## H loss from adsorbed Mo(NH2)Cl5 to give Mo(NH)Cl5* and H* on β-Mo2N(001) with Mo/N termination
RPBE//rev-vdW-DF2 results
forward barrier E_a,fwd, referenced to the adsorbed reactant: 1.66 eV

## reaction Ru(MeCp)* + H* → Ru* + MeCpH* on Ru(0001), MeCpH: 1-methylcyclopentadiene
optB88-vdW//rev-vdW-DF2 results
remark: the same calculation in rev-vdW-DF2 missed its lab check; the path may rise further; only an estimate, as no saddle converged
barrier height from the separately adsorbed reactants: 1.43 eV

## regular Si-Si bond with added H near the SiO2/Si(001) interface (model 2), depth in Si = 1.9 Å, relative to interface 1
DFT-HSE06 results
remark: one site in one model; the passivant doesn't stay bonded at the defect; the defect moves or rebonds away from this site
spin-only total magnetic moment of the supercell, charge state 0: 1 μB
nearest-neighbour distance of the H atom (H–Si), q = 0: 1.483 Å
IAO-based partial atomic charge on H at total charge 0: -0.14 e
peak single-atom spin from Hirshfeld population analysis, on Si, in the 0 charge state: 0.54 μB

## bare C54-TiSi2(001), Cl atom (in ClMoO2; bonded to Mo, and to Ti of the surface) of reacted MoO2Cl2 (split into ClMoO2 (on Si and Ti) and Cl (on Ti)), coverage 0.64 per nm²
r²SCAN ΔSCF on r²SCAN+rVV10 geometries results
remark: its lab check passed, but had no case like this; the thin slab distorts; the surface is metastable, as it has a lower form; other products may be lower
Cl 2p3/2 XPS peak position on a Fermi-referenced binding-energy scale calibrated with one measured line: 199.18 eV

## polar o-ZrO2 with 6.25% of the cations replaced by Y and 1.56% of the O sites left vacant as compensation, (001) thin film, in-plane biaxial strain +2%, one Zr30Y2O63 quasirandom supercell, homogeneous ferroelectric switching along the polar/spacer layer-exchange path
r²SCAN+rVV10 results
remark: the band's highest image may be no saddle
V_TS per cation: 35.41 Å³
calculated energy band gap (at the transition state): 3.8 eV

## molybdenum in #229, freestanding (110) thin film (t = 2.9 nm), 13 atomic layers thick, top surface covered by an ordered nitrogen overlayer at 7.1 atoms nm⁻², T = 300 K, current ∥ [1-1-1]
RPBE on rescaled r²SCAN geometries results
remark: not checked against measurements
ballistic electrical conductance per unit transverse length: 36.7 G₀/nm
conductance per unit cross-section in the ballistic limit: 0.974 ×10¹⁵ S/m²
conductance per unit cross section relative to bulk in the ballistic limit: 0.798
σ/σ_bulk (same constant τ): 0.626
ballistic conductance relative to the clean film along the same crystal direction: 0.774

## dissociative ionization of gaseous WCl2(OH) to WCl2⁺ + OH + 2e⁻ by electron impact
B2GP-PLYP-D3(BJ)//ωB97X-D3(BJ) results
remark: not checked against measurements
minimum energy thermochemically required for the reaction at 0 K: 12.82 eV

## c-elemental silicon, Pt_Si-O_i complex, charge -1, spin 1/2, about Cs symmetry, nucleus: Si with 4 Si at 2.35 to 2.37 Å, 3.81 Å from the atom with the most spin, mean of 2 alike
r²SCAN on HSE06 geometries results
remark: sensitive to the k-mesh
∫(ρ↑ − ρ↓) dV over the atom's Voronoi cell: 0.038 electrons

## SiOCH, modeled as methylated amorphous SiO2 with 2.8 Si-CH3 and 1.4 OH per nm², reaction O-[C6H15Si]* + Ru(EtCp)2 → O-Ru(EtCp)* + [C6H15Si]EtCp (Ru(EtCp)2 = bis(ethylcyclopentadienyl)ruthenium) at a full inhibitor layer of butyl(dimethylamino)dimethylsilane (bound by SiMe2(nBu)(NMe2) + H* → SiC6H15* + C2H7N; 0.7 per nm²), supercell area of 1.45 nm²
r²SCAN+rVV10 results
remark: not checked against measurements; a higher saddle may lie on the way; from a constrained structure, not a true saddle; one patch of a glass that a learned potential made; the slab may have a lower form
ΔE_TS (vs. separated reactants): 3.08 eV
E_a from the adsorbed state: 3.78 eV

## 0°-aligned WS2 homobilayer with a lateral offset midway between those of AbA BcB and AbA CaC stacking, in-plane lattice strained -2% along both axes, site letters run upward, cations lowercase and anions uppercase
HSE06-D3(BJ) on r²SCAN+rVV10 geometries results
remark: not checked against measurements; sensitive to the layer spacing, which this method didn't relax
energy difference ΔE with respect to the AbA BcB stacking order: 24.16 meV per unit cell

## alpha-aluminum(III) oxide in #167, Fe_i center, charge -1, spin 1/2, about C1 symmetry, nucleus: Al with 4 O at 1.79 to 2.04 Å and 1 Fe at 2.16 Å, 2.16 Å from the atom with the most spin
DFT-HSE06 results
remark: this charge is never the stable one
²⁷Al C_Q: -15.0 MHz
asymmetry of the EFG tensor: 0.45
∫(ρ↑ − ρ↓) dV over the atom's Voronoi cell: -0.088 electrons
s-projected spin magnetization within the atom's PAW sphere: -0.033 electrons
l = 1 component of the spin population in the atom's PAW sphere: -0.026 electrons
N_d↑ − N_d↓ in the atom's PAW sphere: -0.005 electrons

## amorphous In-Ga-Zn-O (In:Ga:Zn = 3:1:1), Zn atom (bonded to 4 O and 1 H; to 4 O without the defect; 1.85 Å from the defect) at interstitial H (charge -1; as H on metal; nearest metals In at 1.8 Å, Zn at 1.9 Å, Ga at 2.7 Å, In at 2.9 Å and In at 3.3 Å)
DFT-r2SCAN results
remark: such values missed their lab check; a learned potential made the glass; usually not the lowest form at this charge; the sign means little, as η is near 1
QCC C_Q for Zn-67: 10.5 MHz
asymmetry η_Q of the quadrupole coupling tensor: 0.95

## combined attack of HF and H3O⁺ on a VO(OH)2-OVO(OH)2 cluster representing V2O5 with V–O bond rupture in aqueous medium, explicit solvation by 3 extra waters, 1 molar etchant in preassociated form, bond from metal to entering group formed first
LC-ωPBE-D3(BJ)/SMD//B3LYP-D4 results
remark: this method missed its lab check; the change with temperature is unreliable; the metal has fewer neighbors than in many solids, so may react far more easily than its film; the metal may hold too few waters; ωB97M-V's barriers on metals are below measured ones; forms with a further bridge, which can be much lower, were left out
per-bond log10 TST rate (rate in s⁻¹) for 1 M preassociated etchant at T = 80 °C: 4.3

## zinc blende GaN doped with 20.8% B on the cation sites, no applied stress, one SQS realization with cell contents Ga38B10N48
r²SCAN+rVV10 results
mean Bader net atomic charge on gallium: 1.65 e
mean Bader net atomic charge on boron: 2.20 e
mean Bader net atomic charge on nitrogen: -1.76 e

## SiO2-covered Ge(001), Si atom (bonded to 4 O at 1.59 to 1.63 Å; 5.7 Å into the amorphous SiO2 from the interface) in a stack
DFT-HSE06 results
remark: one small model of the interface
Si IAO charge (ground state): 1.82 e

## m-zirconium(IV) oxide, Mo_i center
DFT-r2SCAN results
molybdenum Bader net charge at a total defect charge of +6: 2.69 e
molybdenum Bader net charge at a total defect charge of +5: 2.44 e
molybdenum Bader net charge at a total defect charge of +3: 1.87 e
molybdenum Bader net charge at a total defect charge of +1: 1.20 e
molybdenum Bader net charge at a total defect charge of 0: 0.90 e